Al0.5Ga0.5N/In0.0625Al0.9375N on AlN(0001); HSE06 + SOC (remark: this method failed a lab check: barrier for holes); band offset VBM(Al₀.₅Ga₀.₅N) − VBM(In₀.₀₆₂₅Al₀.₉₃₇₅N): 0.257 eV
CaZr₀.₅Ti₀.₅O₃–KNbO₃ heterointerface, pseudomorphic on NdScO₃(001); a dielectric-dependent hybrid + SOC; band offset VBM(CaZr₀.₅Ti₀.₅O₃) − VBM(KNbO₃): -0.339 eV; computed bandgap of CaZr₀.₅Ti₀.₅O₃: 4.673 eV; computed bandgap of KNbO₃: 2.856 eV